First-principles data

crystal  space group  method  enthalpy of formation [eV atom⁻¹]
SrPS4  P-1  r2SCAN+rVV10  -1.06